DFT results

- amorphous HfO₂ with 6.7×10¹⁴ OH/cm², reaction O-H* + CoCp2 → O-Co(C5H5)* + CpH (CoCp2 = bis(cyclopentadienyl)cobalt), 1.19 nm² periodic slab, gas held at 10 Pa: transition-state theory on optB88-vdW//r2SCAN+rVV10 (remark: not checked against measurements; its electronic state is in doubt; one patch of a glass that a learned potential made) log10 k_des (k_des in s⁻¹) for the gaseous product at 250 °C 10.7
- amorphous SiO₂ with 4.1×10¹⁴ OH/cm², reaction O-H* + Ru(EtCp)2 → O-Ru(EtCp)* + EtCpH (Ru(EtCp)2 = bis(ethylcyclopentadienyl)ruthenium) at a full inhibitor layer of benzotriazole (bound by benzotriazole + OH* → C6H4N3* + H2O; 2.1 per nm²), 1.45 nm² periodic slab, gas held at 10 Pa: transition-state theory on optB88-vdW//r2SCAN+rVV10 (remark: not checked against measurements; one patch of a glass that a learned potential made; the separated products may be too high; the slab has a lower form; with estimated vibrations) log10 k_des (k_des in s⁻¹) for the gaseous product at 250 °C 9.6
- clean TiN (100) facet, reaction CH3O3S* + H2 → MeSO3H + H* at a full inhibitor layer of methanesulfonic acid (bound by MeSO3H → CH3SO3* + ½ H2; 5.6 per nm²), 1.78 nm² periodic slab, gas held at 10 Pa: transition-state theory on r2SCAN+rVV10 (remark: this method missed its lab check on layers' densities and losses) log10 k_des (k_des in s⁻¹) for the gaseous product at 250 °C 8.4, log10 of the reaction probability per impingement at T = 250 °C -28.8
- model of the native oxide film on cobalt, wurtzite CoO(0001) with bridging OH at a surface density of 5.7 nm⁻², reaction C6H11O* + H2O → C6H12O + OH* at a full inhibitor layer of 3-hexyne (bound by hexyne + H* → C6H11*; 2.8 per nm²), 1.40 nm² periodic slab, gas held at 10 Pa: transition-state theory on optB88-vdW//r2SCAN+rVV10 (remark: r2SCAN+rVV10 missed its lab check on layers' densities and losses; this method nearly closes the oxide's gap) log10 k_des (k_des in s⁻¹) for the gaseous product at 250 °C 11.9
- β-Si₃N₄(0001) terminated with 6.0 Cl/nm² and 6.0 NH/nm², reaction Cl* + Hf(NEtMe)4 → NEtMe* + HfCl(NEtMe)3 (Hf(NEtMe)4 = tetrakis(ethylmethylamido)hafnium), 1.50 nm² periodic slab, gas held at 10 Pa: transition-state theory on HSE06-D3(BJ)//r2SCAN+rVV10 (remark: not checked against measurements) log10 k_des (k_des in s⁻¹) for the gaseous product at 250 °C 12.5
- bare Ru(0001), reaction C11H19O2* + H2O → Hthd + OH* at a full inhibitor layer of 2,2,6,6-tetramethyl-3,5-heptanedione (enol) (bound by Hthd → C11H19O2* + ½ H2; 1.9 per nm²), 1.57 nm² cell, gas at 10 Pa: transition-state theory on r2SCAN+rVV10 (remark: this method missed its lab check on layers' densities and losses; the reference surface relaxed to a lower form) log10 k_des (k_des in s⁻¹) for the gaseous product at 250 °C 5.2, log10 of the reaction probability per impingement at T = 250 °C -3.4